Simulation summary

We ran LAK on r2SCAN geometries on ZnO (hexagonal, P63mc) with 6.25% Mo occupancy on the Zn site (2.6×10²¹ cm⁻³) (periodic neutral impurities, r2SCAN lattice of the undoped host, spin-orbit coupling neglected) (remark: not checked against measurements) and found that its shift on doping of the lowest level into which the valence band edge splits (majority spin) is -0.046 eV, its spectral weight of the lowest level into which the valence band edge splits (majority spin) is 70 %, its shift on doping of the second-lowest level into which the valence band edge splits (majority spin) is 3.195 eV and its spectral weight of the second-lowest level into which the valence band edge splits (majority spin) is 8 %.
We ran TASK on r2SCAN geometries on ZnO (P63mc) with Nb on 6.25% of the Zn sites (2.6×10²¹ cm⁻³) (periodic array of neutral dopants, at the undoped r2SCAN lattice, no spin-orbit coupling) (remark: not checked against measurements) and found that its shift on doping of the lowest level into which the valence band edge splits (majority spin) is -0.567 eV, its spectral weight of the lowest level into which the valence band edge splits (majority spin) is 7 %, its shift on doping of the second-lowest level into which the valence band edge splits (majority spin) is -0.003 eV and its spectral weight of the second-lowest level into which the valence band edge splits (majority spin) is 72 %.
When SiC (polytype 3C, space group F-43m, dopant Te, C-site dopant occupancy 3.7%, concentration 1.8×10²¹ cm⁻³) (periodic neutral impurities, r2SCAN lattice of the undoped host, spin-orbit coupling neglected) is calculated with HSE06 on r2SCAN geometries (remark: not checked against measurements), the shift on doping of the lowest level into which the valence band edge splits is -0.472 eV, the spectral weight of the lowest level into which the valence band edge splits is 29 %, the shift on doping of the second-lowest level into which the valence band edge splits is 0.223 eV and the spectral weight of the second-lowest level into which the valence band edge splits is 67 %.
We ran r2SCAN on r2SCAN+rVV10 geometries on phosphorus-doped 2H-MoTe2 (P63/mmc) at a doping concentration of 1.6×10²¹ cm⁻³ (6.25% of Te sites) (layered crystal in bulk form, neutral dopant superlattice, r2SCAN+rVV10 cell parameters of the undoped host, SOC excluded) (remark: not checked against measurements; its carriers are neither clearly free nor bound; the valence band edge is ill-defined) and found that its shift on doping of the lowest level into which the valence band edge splits is -0.333 eV, its spectral weight of the lowest level into which the valence band edge splits is 47 %, its shift on doping of the second-lowest level into which the valence band edge splits is 0.601 eV and its spectral weight of the second-lowest level into which the valence band edge splits is 48 %.
We ran HSE06 on r2SCAN geometries on germanium-doped 3C-SiC (F-43m) with [Ge_C] = 7.6×10²⁰ cm⁻³ (1.56% of that sublattice) (periodic neutral impurities, r2SCAN lattice of the undoped host, spin-orbit coupling neglected) (remark: not checked against measurements; the valence band edge is ill-defined) and found that its shift on doping of the lowest level into which the valence band edge splits is -0.169 eV, its spectral weight of the lowest level into which the valence band edge splits is 68 %, its shift on doping of the second-lowest level into which the valence band edge splits is 0.512 eV and its spectral weight of the second-lowest level into which the valence band edge splits is 30 %.
We ran TASK on r2SCAN+rVV10 geometries on phosphorus-doped 2H-MoSe2 (P63/mmc) at a doping concentration of 2.0×10²¹ cm⁻³ (6.25% of Se sites) (layered crystal in bulk form, neutral dopant superlattice, r2SCAN+rVV10 cell parameters of the undoped host, SOC excluded) (remark: not checked against measurements; its carriers are neither clearly free nor bound; the valence band edge is ill-defined) and found that its shift on doping of the lowest level into which the valence band edge splits is -0.486 eV, its spectral weight of the lowest level into which the valence band edge splits is 28 %, its shift on doping of the second-lowest level into which the valence band edge splits is 0.411 eV and its spectral weight of the second-lowest level into which the valence band edge splits is 68 %.
When ZnO (space group P63mc) with 1.39% Se occupancy of the O sites (5.9×10²⁰ Se atoms per cm³) (periodic neutral impurities, r2SCAN lattice of the undoped host, spin-orbit coupling neglected) is calculated with r2SCAN (remark: not checked against measurements), the shift on doping of the lowest level into which the valence band edge splits is -0.087 eV, the spectral weight of the lowest level into which the valence band edge splits is 27 %, the shift on doping of the second-lowest level into which the valence band edge splits is 0.095 eV and the spectral weight of the second-lowest level into which the valence band edge splits is 64 %.
When SiC (polytype 3C, space group F-43m, dopant Ga, C-site dopant occupancy 3.12%, concentration 1.5×10²¹ cm⁻³) (periodic neutral impurities, r2SCAN lattice of the undoped host, spin-orbit coupling neglected) is calculated with r2SCAN (remark: not checked against measurements; the valence band edge is ill-defined), the shift on doping of the lowest level into which the valence band edge splits (majority spin) is -0.308 eV, the spectral weight of the lowest level into which the valence band edge splits (majority spin) is 70 %, the shift on doping of the second-lowest level into which the valence band edge splits (majority spin) is 1.035 eV and the spectral weight of the second-lowest level into which the valence band edge splits (majority spin) is 26 %.
We ran TASK on r2SCAN geometries on heavily doped InGaZnO4 (R3m) in which 3.1×10²¹ aluminum atoms per cm³ replace 25% of the zinc atoms (Ga/Zn layer-ordered crystal, periodic neutral dopants, pristine r2SCAN cell, no SOC) (remark: not checked against measurements; the valence band edge is ill-defined) and found that its shift on doping of the lowest level into which the valence band edge splits is -0.945 eV, its spectral weight of the lowest level into which the valence band edge splits is 14 %, its shift on doping of the second-lowest level into which the valence band edge splits is -0.425 eV and its spectral weight of the second-lowest level into which the valence band edge splits is 50 %.
When In2O3 (cubic, Ia-3) with 4.17% Cl occupancy of the O sublattice (1.9×10²¹ cm⁻³) (periodic neutral impurities, r2SCAN lattice of the undoped host, spin-orbit coupling neglected) is calculated with LAK on r2SCAN geometries (remark: not checked against measurements), the shift on doping of the lowest level into which the valence band edge splits is -0.103 eV, the spectral weight of the lowest level into which the valence band edge splits is 18 %, the shift on doping of the second-lowest level into which the valence band edge splits is -0.045 eV and the spectral weight of the second-lowest level into which the valence band edge splits is 74 %.
We ran r2SCAN on 4H-SiC (P63mc) doped with tin to 3.0×10²¹ cm⁻³ (6.25% of the silicon sites) (dopants: neutral and periodic, site: hexagonal, neighbors: 4 C, lattice: undoped r2SCAN, site symmetry: 3m, SOC: off) (remark: not checked against measurements; another form is close in energy, and other methods may prefer it) and found that its shift on doping of the lowest level into which the valence band edge splits is -0.431 eV, its spectral weight of the lowest level into which the valence band edge splits is 20 %, its shift on doping of the second-lowest level into which the valence band edge splits is 0.141 eV and its spectral weight of the second-lowest level into which the valence band edge splits is 74 %.
We ran r2SCAN on GaN (space group P63mc) with 1.39% Ge occupancy of the Ga sites (6.1×10²⁰ Ge atoms per cm³) (periodic neutral impurities, r2SCAN lattice of the undoped host, spin-orbit coupling neglected) (remark: not checked against measurements) and found that its shift on doping of the lowest level into which the valence band edge splits is -0.344 eV, its spectral weight of the lowest level into which the valence band edge splits is 7 %, its shift on doping of the second-lowest level into which the valence band edge splits is -0.006 eV and its spectral weight of the second-lowest level into which the valence band edge splits is 92 %.
We ran r2SCAN on r2SCAN+rVV10 geometries on P-doped 2H-MoTe2 (P63/mmc) with 2.08% of Te sites substituted (5.4×10²⁰ cm⁻³) (layered crystal in bulk form, neutral dopant superlattice, r2SCAN+rVV10 cell parameters of the undoped host, SOC excluded) (remark: not checked against measurements; its carriers are neither clearly free nor bound; the valence band edge is ill-defined) and found that its shift on doping of the lowest level into which the valence band edge splits (minority spin) is -0.169 eV, its spectral weight of the lowest level into which the valence band edge splits (minority spin) is 54 %, its shift on doping of the second-lowest level into which the valence band edge splits (minority spin) is 0.338 eV and its spectral weight of the second-lowest level into which the valence band edge splits (minority spin) is 43 %.